Calculated properties

With RPBE, we obtain for Al₂C₄Nb₃Ti₃ (space group P3̄m1, no. 164) (-1.5% biaxial strain in the (10-10) plane) a DOS near EF (about ±0.4 eV) of 0.315 states/eV per atom.

Calculations on AsCl₂Fe₄P (space group P4mm, no. 99) (no spin) with vdW-DF-cx yield a DOS near EF (about ±0.4 eV) of 0.791 states/eV per atom.